DFT results

(2×2) phase of fcc-site O on Ir(111) at 1/4 ML coverage, surface Ir atom (bonded to H, O and 9 Ir; 1.2 Å below the adsorbate-free surface's top heavy atom; one of 2 alike) beside reacted SiH3(NMe2) (split into C2H7NSi (on Ir and O), H (on Ir) and OH (with O from the slab, with no bond to the surface)), coverage 0.98 per nm² by r2SCAN ΔSCF on r2SCAN+rVV10 geometries (remark: its lab check passed, but had no case like this; other products may be lower) → core-level Ir 4f7/2 binding energy (from the Fermi level, calibrated to one measured line) 60.67 eV, core-level Ir 4f7/2 binding-energy shift (relative to the substrate's own line) -0.14 eV, initial-state part of the Ir 4f7/2 shift (relative to the substrate's own line) -0.16 eV, final-state (screening) part of the Ir 4f7/2 shift (relative to the substrate's own line) 0.02 eV
pristine copper (111) substrate, Ir atom (bonded to 5 C, and to 4 Cu of the surface) of intact adsorbed (1,3-cyclohexadiene)(methylcyclopentadienyl)iridium, coverage 0.67 per nm² by RPBE ΔSCF on r2SCAN+rVV10 geometries (remark: its lab check passed, but had no case like this; partly dissociated, with a bond stretched by over 18%; its calibration, in a metal, may not carry over; less sure for a transition metal in a compound) → core-level Ir 4f7/2 binding energy (from the Fermi level, calibrated to one measured line) 60.60 eV